Relaxed structures from a DFT study of these cases:
- trimethylaluminium adsorbed on a full inhibitor layer of butanethiol (bound by BuSH → C4H9S* + ½ H2; 6.1 per nm²) on bare W(110)
- the reaction [C4H9S]* + AlMe3 → Me* + [C4H9S]AlMe2 (AlMe3 = trimethylaluminium) at a full inhibitor layer of butanethiol (bound by BuSH → C4H9S* + ½ H2; 6.1 per nm²) on bare W(110)
- the reaction AlMe3 → C3H8Al* + H* (by C-H scission; AlMe3 = trimethylaluminium) at a full inhibitor layer of butanethiol (bound by BuSH → C4H9S* + ½ H2; 6.1 per nm²) on bare W(110)
- the reaction AlMe3 → AlMe2* + Me* (AlMe3 = trimethylaluminium) at a full inhibitor layer of butanethiol (bound by BuSH → C4H9S* + ½ H2; 6.1 per nm²) on bare W(110)
- trimethylaluminium adsorbed on a full inhibitor layer of butanethiol (bound by BuSH → C4H9S* + ½ H2; 6.1 per nm²), less one molecule per cell, on bare W(110)
- the reaction AlMe3 → C3H8Al* + H* (by C-H scission; AlMe3 = trimethylaluminium) at a full inhibitor layer of butanethiol (bound by BuSH → C4H9S* + ½ H2; 6.1 per nm²), less one molecule per cell, on bare W(110)
- the reaction AlMe3 → AlMe2* + Me* (AlMe3 = trimethylaluminium) at a full inhibitor layer of butanethiol (bound by BuSH → C4H9S* + ½ H2; 6.1 per nm²), less one molecule per cell, on bare W(110)
- the reaction [C4H9S]* + AlMe3 → Me* + [C4H9S]AlMe2* (AlMe3 = trimethylaluminium) at a full inhibitor layer of butanethiol (bound by BuSH → C4H9S* + ½ H2; 6.1 per nm²), less one molecule per cell, on bare W(110)

They can include metastable forms and reference structures, such as a clean host or a free molecule. Learned potentials proposed many of the starting structures, and made any amorphous part.

A slab (AlC39H90S9W84), relaxed in r2SCAN+rVV10 with the first 42 atoms held:
223
Lattice="12.9382 0 0 -5.9863 11.47 0 0 0 32.5" pbc="T T F"
W 3.862 0.273 6
W 11.586 0.819 6
W 6.373 1.365 6
W 1.159 1.912 6
W 8.883 2.458 6
W 3.669 3.004 6
W -1.545 3.55 6
W 6.179 4.096 6
W 0.965 4.643 6
W 8.69 5.189 6
W 3.476 5.735 6
W -1.738 6.281 6
W 5.986 6.827 6
W 0.772 7.374 6
W 8.497 7.92 6
W 3.283 8.466 6
W -1.931 9.012 6
W 5.793 9.558 6
W 0.579 10.104 6
W -4.635 10.651 6
W 3.09 11.197 6
W 0 0 8.235
W 7.724 0.546 8.235
W 2.51 1.092 8.235
W 10.235 1.639 8.235
W 5.021 2.185 8.235
W -0.193 2.731 8.235
W 7.531 3.277 8.235
W 2.317 3.823 8.235
W 10.042 4.37 8.235
W 4.828 4.916 8.235
W -0.386 5.462 8.235
W 7.338 6.008 8.235
W 2.124 6.554 8.235
W -3.09 7.101 8.235
W 4.635 7.647 8.235
W -0.579 8.193 8.235
W 7.145 8.739 8.235
W 1.931 9.285 8.235
W -3.283 9.832 8.235
W 4.441 10.378 8.235
W -0.772 10.924 8.235
W 3.858 0.275 10.45
W 8.877 2.466 10.449
W 3.684 2.997 10.444
W -4.624 10.651 10.446
W 11.589 0.819 10.483
W 6.383 1.353 10.453
W 1.164 1.912 10.494
W -1.545 3.557 10.499
W 6.17 4.102 10.458
W 0.972 4.639 10.492
W 8.692 5.185 10.458
W 3.471 5.739 10.504
W -1.75 6.287 10.453
W 5.989 6.83 10.477
W 0.752 7.361 10.485
W 8.489 7.92 10.455
W 3.276 8.449 10.474
W -1.925 9.01 10.453
W 5.793 9.562 10.495
W 0.577 10.097 10.465
W 3.103 11.205 10.49
W 7.713 0.55 12.62
W 2.518 1.099 12.622
W 5.018 2.167 12.637
W -0.204 2.709 12.612
W 7.522 3.266 12.628
W 10.037 4.368 12.628
W 4.851 4.898 12.626
W -3.099 7.096 12.624
W -0.594 8.203 12.637
W 7.159 8.744 12.614
W -3.278 9.822 12.633
W 4.392 10.291 12.628
W -0.789 10.925 12.643
W 2.349 3.784 12.738
W 7.338 5.995 12.659
W 2.118 6.604 12.678
W 1.887 9.289 12.665
W 10.199 1.636 12.766
W -0.427 5.478 12.778
W 4.637 7.612 12.798
W -5.961 11.433 12.758
S 11.249 0.238 14.435
S 9.055 3.057 14.517
S 0.672 4.106 14.453
S -1.567 6.872 14.52
S 6.587 7.36 14.54
S 0.795 10.627 14.483
S -4.14 11.103 14.519
S 4.246 3.434 14.556
S 3.337 6.805 14.755
H 3.7 0.589 15.732
H 6.906 1.222 15.741
H 2.493 8.905 15.696
H 6.25 4.01 15.757
H 9.09 5.096 15.809
H 8.487 8.141 15.808
H -1.42 8.898 15.822
C 7.272 0.213 15.959
H 8.365 0.227 15.962
C 2.636 0.52 15.975
H 2.221 1.532 15.983
C 5.193 4.142 16.009
C 9.542 4.116 15.99
H 10.63 4.224 15.95
H 4.961 5.21 16.023
C -1.029 7.892 16.001
H 0.064 7.935 15.964
C 3.224 8.161 16.019
C 7.411 8.163 16.009
H 4.211 8.634 16.011
H 7.083 9.206 16.005
C 11.676 0.864 16.133
H -0.176 0.966 16.11
H 11.233 1.861 16.167
C 1.072 4.694 16.177
H 2.161 4.763 16.184
H 0.667 5.705 16.208
H 0.938 2.821 17.234
H 7.968 3.369 17.238
H -2.651 7.234 17.242
H -3.16 10.239 17.201
H 5.652 10.461 17.191
H -0.39 11.12 17.176
C 0.706 11.107 17.235
H 4.138 11.34 17.246
H 5.137 2.417 17.293
H 9.444 2.442 17.337
H 3.688 3.395 17.347
C 4.783 3.455 17.296
C 9.059 3.467 17.273
H -0.542 3.762 17.261
C 0.549 3.842 17.311
H 7.395 6.41 17.253
C -1.555 7.277 17.283
H 5.928 7.361 17.337
C 7.021 7.442 17.285
H 0.99 10.051 17.32
C -3.624 11.232 17.259
C 5.225 11.466 17.28
H -1.219 6.236 17.36
H 1.846 7.308 17.443
C 2.91 7.565 17.383
H -4.701 11.049 17.356
H 3.45 6.615 17.496
H 3.94 0.661 18.417
H 6.833 1.434 18.416
H 2.782 9.444 18.437
C 7.153 0.388 18.482
H 8.249 0.417 18.497
C 2.86 0.499 18.498
H 2.416 1.501 18.522
C 5.295 4.185 18.535
C 9.47 4.239 18.523
H 6.383 4.296 18.471
H 10.559 4.36 18.531
H 4.898 5.206 18.534
H 9.06 5.255 18.478
C -1.113 8.046 18.525
H -0.018 8.107 18.537
C 7.534 8.147 18.536
H 8.626 8.225 18.492
C 3.285 8.477 18.544
H 4.358 8.693 18.487
H -1.465 9.081 18.455
H 7.168 9.181 18.536
C 11.627 0.628 18.608
H -0.22 0.737 18.623
H 11.232 1.65 18.653
C 0.963 4.453 18.652
H 2.057 4.524 18.69
H 0.6 5.486 18.699
C 4.918 3.487 19.836
H 7.93 3.46 19.842
C 9.018 3.554 19.806
H -2.695 7.362 19.85
C -1.604 7.414 19.822
C 7.11 7.455 19.825
H -2.997 10.237 19.804
H 5.581 10.299 19.83
C -3.446 11.235 19.794
H -0.44 11.192 19.785
C 0.653 11.233 19.773
C 5.186 11.319 19.832
H 5.331 2.476 19.879
H 9.433 2.542 19.871
H 0.833 2.652 19.865
H 3.832 3.397 19.932
H -0.641 3.617 19.851
C 0.451 3.676 19.857
H -1.228 6.392 19.928
H 7.482 6.427 19.864
H 6.02 7.409 19.902
C 2.955 7.864 19.899
H 1.02 10.209 19.886
H -4.525 11.105 19.918
H 4.095 11.238 19.873
H 3.457 6.9 20.023
H 1.88 7.684 19.998
H 2.914 0.308 20.665
H 6.957 0.33 20.651
H 5.285 4.034 20.707
H 9.335 4.105 20.695
H -1.274 7.983 20.694
H 7.485 7.98 20.706
H 3.262 8.511 20.723
H 11.512 0.33 20.752
H 0.751 4.151 20.794
H 7.189 2.374 21.916
H 11.299 2.568 21.859
H 2.492 10.393 22.266
H 4.236 10.357 22.555
Al 9.316 1.297 22.858
C 7.625 2.278 22.916
C 11.018 2.262 22.872
C 3.296 10.811 22.878
H 11.847 1.662 23.257
H 7.733 3.294 23.305
H 6.874 1.763 23.524
H 10.968 3.182 23.462
H 3.11 10.458 23.9

A slab (AlC39H90S9W84), relaxed in r2SCAN+rVV10 with the first 42 atoms held:
223
Lattice="12.9382 0 0 -5.9863 11.47 0 0 0 32.5" pbc="T T F"
W 3.862 0.273 6
W 11.586 0.819 6
W 6.373 1.365 6
W 1.159 1.912 6
W 8.883 2.458 6
W 3.669 3.004 6
W -1.545 3.55 6
W 6.179 4.096 6
W 0.965 4.643 6
W 8.69 5.189 6
W 3.476 5.735 6
W -1.738 6.281 6
W 5.986 6.827 6
W 0.772 7.374 6
W 8.497 7.92 6
W 3.283 8.466 6
W -1.931 9.012 6
W 5.793 9.558 6
W 0.579 10.104 6
W -4.635 10.651 6
W 3.09 11.197 6
W 0 0 8.235
W 7.724 0.546 8.235
W 2.51 1.092 8.235
W 10.235 1.639 8.235
W 5.021 2.185 8.235
W -0.193 2.731 8.235
W 7.531 3.277 8.235
W 2.317 3.823 8.235
W 10.042 4.37 8.235
W 4.828 4.916 8.235
W -0.386 5.462 8.235
W 7.338 6.008 8.235
W 2.124 6.554 8.235
W -3.09 7.101 8.235
W 4.635 7.647 8.235
W -0.579 8.193 8.235
W 7.145 8.739 8.235
W 1.931 9.285 8.235
W -3.283 9.832 8.235
W 4.441 10.378 8.235
W -0.772 10.924 8.235
W 3.858 0.275 10.45
W 8.877 2.466 10.448
W 3.684 2.997 10.443
W -4.623 10.651 10.447
W 11.589 0.819 10.484
W 6.382 1.353 10.452
W 1.164 1.912 10.495
W -1.545 3.557 10.5
W 6.17 4.102 10.457
W 0.972 4.639 10.492
W 8.692 5.185 10.458
W 3.472 5.74 10.505
W -1.75 6.288 10.453
W 5.988 6.83 10.477
W 0.752 7.361 10.484
W 8.489 7.92 10.455
W 3.276 8.449 10.474
W -1.925 9.011 10.452
W 5.793 9.562 10.496
W 0.578 10.098 10.465
W 3.104 11.205 10.49
W 7.714 0.55 12.619
W 2.519 1.101 12.621
W 5.019 2.168 12.638
W -0.204 2.711 12.614
W 7.521 3.264 12.626
W 10.036 4.366 12.626
W 4.851 4.898 12.625
W -3.099 7.096 12.624
W -0.593 8.204 12.634
W 7.16 8.745 12.613
W -3.278 9.823 12.632
W 4.393 10.291 12.63
W -0.789 10.925 12.643
W 2.349 3.784 12.738
W 7.339 5.995 12.659
W 2.117 6.603 12.679
W 1.887 9.289 12.665
W 10.198 1.634 12.767
W -0.431 5.48 12.78
W 4.636 7.612 12.803
W -5.963 11.434 12.761
S 11.25 0.239 14.44
S 9.045 3.043 14.518
S 0.674 4.111 14.452
S -1.561 6.888 14.521
S 6.581 7.363 14.537
S 0.798 10.638 14.482
S -4.141 11.107 14.517
S 4.251 3.436 14.56
S 3.332 6.808 14.76
H 3.686 0.613 15.734
H 6.909 1.234 15.737
H 6.262 4.011 15.75
H 2.465 8.896 15.706
H 9.08 5.109 15.763
H 8.47 8.152 15.814
H -1.414 8.915 15.821
H 10.631 4.257 15.902
C 7.264 0.223 15.961
H 8.357 0.228 15.977
C 2.621 0.536 15.973
H 2.198 1.545 15.974
C 5.207 4.147 16.006
C 9.545 4.138 15.958
H 4.977 5.215 16.018
C -1.019 7.91 15.999
H 0.073 7.955 15.959
C 3.21 8.164 16.023
C 7.393 8.179 16.006
H 4.188 8.654 16.007
H 7.069 9.223 15.991
C 11.674 0.858 16.144
H -0.178 0.951 16.126
H 11.24 1.859 16.176
C 1.074 4.691 16.178
H 2.164 4.738 16.193
H 0.689 5.711 16.206
H 0.892 2.821 17.231
H 8.001 3.384 17.243
H 7.335 6.426 17.244
H -2.636 7.237 17.235
H -3.162 10.264 17.21
H 5.64 10.461 17.214
C 0.677 11.122 17.229
H -0.418 11.154 17.16
H 4.124 11.339 17.248
H 5.149 2.424 17.295
C 4.803 3.465 17.298
C 9.088 3.52 17.265
H -0.567 3.793 17.251
C 0.526 3.851 17.308
C -1.542 7.291 17.28
H 5.897 7.417 17.343
C 6.992 7.468 17.284
H 0.941 10.061 17.31
C -3.638 11.252 17.259
C 5.211 11.466 17.293
H 9.511 2.514 17.374
H 3.708 3.414 17.36
H -1.195 6.253 17.353
C 2.914 7.565 17.39
H -4.714 11.057 17.351
H 3.479 6.63 17.506
H 1.857 7.279 17.451
H 3.908 0.71 18.419
H 6.826 1.437 18.427
H 10.564 4.545 18.447
H 9.027 5.368 18.366
H 2.735 9.446 18.432
C 7.124 0.384 18.487
H 8.221 0.39 18.516
C 2.831 0.531 18.498
H 2.37 1.525 18.518
C 5.334 4.195 18.529
H 6.423 4.292 18.454
C 9.483 4.377 18.462
H 4.95 5.222 18.525
C -1.111 8.057 18.527
H -0.017 8.125 18.547
C 7.535 8.152 18.533
H 8.628 8.212 18.471
C 3.263 8.493 18.547
H 4.33 8.738 18.494
H -1.469 9.091 18.458
C 11.599 0.637 18.622
H -0.249 0.746 18.648
H 7.187 9.192 18.552
H 11.203 1.658 18.655
C 0.948 4.452 18.65
H 2.042 4.499 18.69
H 0.608 5.493 18.696
C 4.961 3.513 19.839
C 9.088 3.759 19.797
H 7.475 6.415 19.838
H -2.7 7.36 19.839
C -1.608 7.42 19.82
C 7.123 7.451 19.821
H -3.001 10.274 19.807
H -0.5 11.214 19.762
C 0.594 11.225 19.763
C -3.466 11.263 19.794
C 5.143 11.337 19.849
H 5.363 2.497 19.888
H 0.77 2.654 19.861
H 3.875 3.437 19.946
H 8.011 3.59 19.867
H -0.676 3.66 19.857
C 0.417 3.688 19.855
H -1.223 6.402 19.931
H 6.034 7.425 19.92
C 2.94 7.881 19.903
H 0.928 10.188 19.859
H 5.568 10.33 19.874
H -4.543 11.116 19.916
H 4.055 11.232 19.861
H 9.59 2.801 19.961
H 3.473 6.935 20.041
H 1.872 7.667 19.996
H 9.379 4.459 20.596
H 2.882 0.344 20.665
H 6.907 0.296 20.652
H 5.342 4.065 20.702
H -1.291 7.992 20.694
H 7.527 7.952 20.703
H 3.22 8.545 20.724
H 11.426 0.375 20.77
H 0.734 4.152 20.791
H 7.085 2.335 22.11
H 8.509 1.287 22.164
H 11.481 2.679 22.199
H 7.418 5.596 22.539
C 8.017 2.136 22.647
H 9.042 6.284 22.596
Al 9.177 3.708 22.745
H -1.256 4.368 22.67
C 11.115 3.457 22.876
C 8.405 5.49 22.997
H 7.728 1.799 23.649
H -1.546 3.137 23.887
H 8.278 5.709 24.064

A slab (AlC39H90S9W84), relaxed in r2SCAN+rVV10 with the first 42 atoms held:
223
Lattice="12.9382 0 0 -5.9863 11.47 0 0 0 32.5" pbc="T T F"
W 3.862 0.273 6
W 11.586 0.819 6
W 6.373 1.365 6
W 1.159 1.912 6
W 8.883 2.458 6
W 3.669 3.004 6
W -1.545 3.55 6
W 6.179 4.096 6
W 0.965 4.643 6
W 8.69 5.189 6
W 3.476 5.735 6
W -1.738 6.281 6
W 5.986 6.827 6
W 0.772 7.374 6
W 8.497 7.92 6
W 3.283 8.466 6
W -1.931 9.012 6
W 5.793 9.558 6
W 0.579 10.104 6
W -4.635 10.651 6
W 3.09 11.197 6
W 0 0 8.235
W 7.724 0.546 8.235
W 2.51 1.092 8.235
W 10.235 1.639 8.235
W 5.021 2.185 8.235
W -0.193 2.731 8.235
W 7.531 3.277 8.235
W 2.317 3.823 8.235
W 10.042 4.37 8.235
W 4.828 4.916 8.235
W -0.386 5.462 8.235
W 7.338 6.008 8.235
W 2.124 6.554 8.235
W -3.09 7.101 8.235
W 4.635 7.647 8.235
W -0.579 8.193 8.235
W 7.145 8.739 8.235
W 1.931 9.285 8.235
W -3.283 9.832 8.235
W 4.441 10.378 8.235
W -0.772 10.924 8.235
W 3.836 0.286 10.409
W 3.674 2.999 10.449
W -1.516 3.539 10.448
W 11.584 0.825 10.472
W 6.386 1.364 10.467
W 1.16 1.935 10.501
W 8.86 2.443 10.484
W 6.196 4.109 10.494
W 0.959 4.647 10.491
W 8.694 5.183 10.454
W 3.472 5.731 10.504
W -1.747 6.312 10.462
W 5.979 6.828 10.455
W 0.754 7.376 10.481
W 8.487 7.904 10.471
W 3.274 8.454 10.499
W -1.932 9.006 10.474
W 5.786 9.545 10.459
W 0.589 10.103 10.476
W -4.643 10.649 10.462
W 3.094 11.196 10.465
W 10.072 4.364 12.545
W 2.514 1.088 12.641
W 10.272 1.608 12.634
W 4.967 2.138 12.583
W 4.842 4.898 12.628
W -0.418 5.498 12.638
W 7.162 8.709 12.596
W 1.949 9.305 12.594
W -3.296 9.811 12.622
W -0.798 10.953 12.568
W -5.941 11.433 12.622
W 7.541 3.24 12.731
W 2.109 6.562 12.695
W -3.032 7.143 12.7
W 4.492 10.318 12.665
W 7.694 0.598 12.824
W -0.221 2.747 12.778
W 2.348 3.775 12.757
W 7.354 5.995 12.757
W 4.607 7.596 12.753
W -0.578 8.254 12.812
S 8.651 4.735 14.378
S 4.097 3.409 14.523
S 0.756 4.458 14.45
S -4.336 11.156 14.49
S 6.521 7.406 14.56
H 5.947 9.91 14.616
S 0.192 10.256 14.581
S 11.622 1.654 14.699
C 7.382 1.925 14.691
H 6.799 2.881 14.688
S -1.638 7.063 14.751
S 3.19 7.07 14.761
Al 3.504 11.462 14.805
C 4.998 10.106 15.106
H 6.664 1.282 15.191
H 8.213 2.107 15.366
H 4.645 9.185 15.555
H 5.125 0.662 15.731
H 5.866 4.536 15.732
H 2.489 9.256 15.652
H -1.858 10.696 15.715
H 2.968 1.201 15.882
H 1.239 1.585 15.883
C 4.803 4.421 15.944
H 4.338 5.406 15.865
H 8.472 7.921 15.918
H 5.294 10.806 15.896
C 1.968 0.78 15.99
H 1.357 7.965 15.988
C 7.409 8.139 16.045
C 2.417 8.227 15.991
H 7.281 9.217 15.966
C -0.871 11.068 15.977
H -1.407 3.617 16.137
H 2.143 5.389 16.134
C 11.124 2.611 16.212
H 10.041 2.677 16.182
C 8.848 5.009 16.204
C 1.083 5.137 16.185
H 0.497 6.058 16.157
H -2.494 8.843 16.192
H 9.931 4.984 16.313
H 8.529 6.038 16.318
C -1.751 8.057 16.341
H -0.769 8.518 16.435
C 8.879 0.109 16.692
H 1.855 11.254 16.737
H 8.422 3.074 17.102
H 11.369 0.746 17.215
H 8.915 1.094 17.155
C 8.176 4.127 17.239
H 7.093 4.191 17.163
H 5.698 7.623 17.212
H 5.077 2.81 17.325
H 3.449 3.448 17.281
C 4.506 3.739 17.262
C 6.785 7.599 17.318
H -3.514 10.593 17.261
H 3.48 10.903 17.321
H -5.196 11.076 17.348
C -4.175 11.468 17.28
H -0.242 1.841 17.45
C 11.608 1.796 17.403
H 1.288 3.363 17.389
C 0.766 4.323 17.417
H 7.031 6.542 17.447
C 3.039 8.024 17.363
H 4.007 8.531 17.409
H 0.375 10.09 17.434
C -0.471 10.781 17.418
H -0.298 4.112 17.486
H -1.449 6.29 17.538
H -3.094 6.884 17.547
H 3.244 6.959 17.507
C -2.053 7.207 17.566
H 6.549 1.185 17.755
H -1.284 10.244 17.91
C 5.843 0.53 18.276
H 3.046 1.401 18.342
H 4.929 1.109 18.414
H 4.237 5.539 18.416
H 1.178 8.067 18.42
H 2.02 9.598 18.392
C 2.125 0.84 18.515
C 4.796 4.602 18.488
H 5.845 4.904 18.502
C 2.168 8.525 18.506
H 6.793 9.402 18.476
H 1.342 1.592 18.645
H 9.739 4.544 18.637
C 8.647 4.571 18.626
H 2.241 5.301 18.646
C 7.18 8.381 18.567
H 8.271 8.478 18.621
H 9.926 2.135 18.676
C 1.169 5.095 18.675
H 0.673 6.071 18.664
C 11.013 2.158 18.754
H 8.382 5.621 18.777
C -1.808 7.924 18.892
H -0.768 8.26 18.946
H -2.419 8.832 18.925
H -1.659 3.182 19.029
C 6.4 0.152 19.643
H 11.188 0.169 19.59
H 8.152 2.669 19.563
H 1.427 11.222 19.561
H -2.883 10.805 19.728
C 2.255 0.021 19.791
H 3.398 3.593 19.801
C 8.098 3.739 19.778
C 4.449 3.886 19.786
H 5.568 7.595 19.783
C 6.648 7.745 19.845
C 11.453 1.199 19.852
H 5.04 2.975 19.903
C 2.752 8.249 19.883
H -0.405 1.233 20.005
H 1.238 3.364 19.994
H 7.054 3.974 19.983
C 0.819 4.372 19.97
H 7.099 6.766 20.025
H 2.962 7.184 20.025
H 3.69 8.793 20.023
H -4.628 10.893 19.973
H -0.261 4.276 20.094
H -1.577 6.122 20.081
H -3.196 6.818 20.145
C -2.133 7.063 20.106
H -0.207 10.86 20.124
H 6.441 1.014 20.312
H 2.414 0.662 20.662
H 8.663 3.922 20.695
H 4.632 4.519 20.658
H 6.851 8.369 20.719
H 2.068 8.563 20.674
H 10.974 1.434 20.805
H 1.204 4.914 20.837
H -1.876 7.577 21.034

A slab (AlC39H90S9W84), relaxed in r2SCAN+rVV10 with the first 42 atoms held:
223
Lattice="12.9382 0 0 -5.9863 11.47 0 0 0 32.5" pbc="T T F"
W 3.862 0.273 6
W 11.586 0.819 6
W 6.373 1.365 6
W 1.159 1.912 6
W 8.883 2.458 6
W 3.669 3.004 6
W -1.545 3.55 6
W 6.179 4.096 6
W 0.965 4.643 6
W 8.69 5.189 6
W 3.476 5.735 6
W -1.738 6.281 6
W 5.986 6.827 6
W 0.772 7.374 6
W 8.497 7.92 6
W 3.283 8.466 6
W -1.931 9.012 6
W 5.793 9.558 6
W 0.579 10.104 6
W -4.635 10.651 6
W 3.09 11.197 6
W 0 0 8.235
W 7.724 0.546 8.235
W 2.51 1.092 8.235
W 10.235 1.639 8.235
W 5.021 2.185 8.235
W -0.193 2.731 8.235
W 7.531 3.277 8.235
W 2.317 3.823 8.235
W 10.042 4.37 8.235
W 4.828 4.916 8.235
W -0.386 5.462 8.235
W 7.338 6.008 8.235
W 2.124 6.554 8.235
W -3.09 7.101 8.235
W 4.635 7.647 8.235
W -0.579 8.193 8.235
W 7.145 8.739 8.235
W 1.931 9.285 8.235
W -3.283 9.832 8.235
W 4.441 10.378 8.235
W -0.772 10.924 8.235
W 3.838 0.286 10.425
W 3.691 2.997 10.433
W 0.571 10.088 10.444
W 11.589 0.815 10.481
W 6.384 1.353 10.459
W 1.152 1.914 10.495
W 8.884 2.454 10.501
W -1.517 3.557 10.474
W 6.196 4.101 10.501
W 0.977 4.646 10.487
W 8.692 5.187 10.468
W 3.482 5.726 10.488
W -1.741 6.303 10.457
W 5.991 6.834 10.453
W 0.752 7.366 10.483
W 8.478 7.921 10.47
W 3.29 8.45 10.458
W -1.931 9.013 10.461
W 5.791 9.579 10.487
W -4.647 10.656 10.481
W 3.088 11.198 10.464
W 7.704 0.497 12.641
W 2.485 1.109 12.598
W 10.029 4.421 12.61
W 4.868 4.918 12.63
W -3.046 7.187 12.611
W 1.95 9.292 12.597
W -3.307 9.846 12.642
W -0.8 10.964 12.573
W 10.173 1.652 12.672
W 5.009 2.144 12.661
W -0.233 2.719 12.677
W 7.515 3.192 12.747
W 2.371 3.77 12.698
W 2.151 6.569 12.666
W 4.616 7.638 12.677
W 7.14 8.732 12.659
W 4.427 10.322 12.67
W 12.879 0.005 12.83
W -0.41 5.562 12.751
W 7.345 6.016 12.777
W -0.575 8.245 12.768
H 11.038 2.997 13.675
C 8.689 1.555 14.363
S 0.756 4.212 14.381
S 8.498 4.652 14.406
S 0.446 10.091 14.393
S 4.213 3.439 14.535
S -4.162 11.17 14.517
S -1.578 6.854 14.561
S 3.451 6.798 14.692
S 6.835 7.456 14.711
H 8.242 0.623 14.787
S 5.293 11.098 14.849
H 8.142 2.364 14.885
H 3.639 0.877 15.618
H 6.1 4.32 15.717
H 9.061 7.411 15.671
Al 10.107 1.393 15.83
H -1.259 3.488 15.761
H -4.598 8.983 15.839
H 6.257 0.412 15.947
C 2.607 0.677 15.912
H 2.068 1.625 15.944
H 3.433 8.94 15.876
H 5.708 9.007 15.878
C 5.077 4.136 16.04
H 1.446 5.823 15.954
C 8.148 7.92 15.968
H 1.907 8.073 16.027
H 9.926 4.064 16.138
C 0.858 4.917 16.095
C 2.992 7.961 16.07
H -1.506 8.667 16.12
H -1.043 10.719 16.13
C 0.043 10.821 16.092
H -0.439 2.017 16.192
C 9.03 4.678 16.179
H 4.591 5.1 16.194
C -1.146 7.641 16.214
H -0.057 7.644 16.221
C 5.893 10.02 16.227
H 6.967 10.187 16.232
H -0.178 5.187 16.278
H 9.362 5.703 16.301
C 11.58 2.588 16.361
H 1.027 3.025 17.102
H -2.935 10.427 17.13
H 4.054 2.627 17.165
H 7.838 3.209 17.212
C 1.391 4.046 17.212
H 2.481 4.012 17.18
H 1.796 10.345 17.223
C -3.517 11.356 17.196
H 7.925 1.217 17.254
H 5.79 2.511 17.273
C 4.961 3.228 17.253
C 8.158 4.242 17.333
C 0.716 10.243 17.312
H -4.557 11.044 17.289
H -1.39 2.879 17.417
H 7.257 4.847 17.394
H -1.536 5.891 17.426
H 3.146 6.264 17.359
C -1.717 6.969 17.449
C 3.449 7.317 17.373
H 4.545 7.297 17.399
H 6.553 7.577 17.365
C 7.649 7.575 17.368
H 0.508 9.178 17.387
C 8.989 1.084 17.46
H -2.798 7.093 17.464
H 4.217 10.226 17.542
H 7.92 6.551 17.609
C 5.303 10.201 17.613
H 9.082 0.134 17.977
H 11.436 0.845 18.045
H 9.276 1.842 18.192
H 5.53 9.278 18.161
C 2.864 0.665 18.442
H 3.917 0.937 18.37
H 7.772 9.485 18.353
H 6.886 11.416 18.424
H 6.297 0.548 18.462
H 2.31 1.608 18.456
H 9.936 3.86 18.483
H -0.196 4.697 18.482
H -3.725 8.529 18.524
C 8.122 8.466 18.51
C 5.794 11.369 18.458
C 4.905 4.012 18.567
C 8.989 4.395 18.614
C 0.891 4.597 18.55
H 3.984 4.603 18.579
H 5.713 4.748 18.597
H 1.813 7.901 18.624
C 2.904 7.943 18.65
C 0.203 10.935 18.575
H 9.264 5.446 18.728
H 1.28 5.61 18.696
H -0.048 7.447 18.705
C -1.136 7.552 18.734
H 3.155 9.004 18.695
H -0.871 10.746 18.652
H -1.336 8.628 18.763
H 0.771 2.742 19.663
C -3.362 11.386 19.746
H 5.849 2.5 19.807
H 8.057 2.858 19.826
C 4.965 3.139 19.814
C 1.219 3.735 19.76
H -2.833 10.428 19.762
H 1.95 10.711 19.842
H 4.095 2.487 19.888
H 2.294 3.606 19.888
C 8.309 3.918 19.887
H 4.5 7.248 19.945
C 3.408 7.253 19.91
H 6.524 7.984 19.889
C 7.616 7.968 19.857
C 0.88 10.5 19.867
H -4.422 11.172 19.9
C 5.339 11.254 19.906
H -1.483 5.825 20.006
H 3.079 6.212 19.957
C -1.663 6.902 20.006
H 7.928 6.937 20.046
H 0.756 9.429 20.044
H 4.248 11.245 19.975
H 7.389 4.471 20.082
H -2.737 7.058 20.119
H 5.707 10.331 20.363
H 11.685 0.622 20.508
H 2.972 0.498 20.603
H 5.002 3.748 20.72
H 8.967 4.055 20.748
H 0.829 4.188 20.675
H 7.981 8.586 20.681
H 0.455 11.031 20.722
H 3.047 7.758 20.809
H -1.174 7.323 20.888
